Computed values

## ordered Sr₀.₅Ca₀.₅Pd (P4/mmm, #123)
DFT (r2SCAN) results
width of the energy range where the principal components of Re ε differ in sign: 0.00 eV
average interband dielectric loss factor ε″ over the 800–2500 nm band: 34

## Ni3Pt (I4/mmm)
DFT (r2SCAN) results
remark: metallic, and in good metals electrons carry most of the heat
carrier thermal conductivity LσT at 300 K calculated with PBEsol: 200 W/m·K
K/G: 2.41
speed of longitudinal sound waves: 5.17 km/s
shear-wave speed cs: 2.67 km/s
average sound velocity: 2.99 km/s
Debye characteristic temperature: 391 K
theoretical minimum κL: 1.1 W/m·K

## Zr₂TiAuN (P4/mmm, #123)
DFT (r2SCAN) results
formation energy from the elements: -1.11 eV/atom

## K₅OsO₆ (C2/m, #12)
DFT (r2SCAN) results
me* (6° from [100]): 3.7 mₑ
electron effective mass at 6° from c*: 12 mₑ
electron effective mass along the b axis: 24 mₑ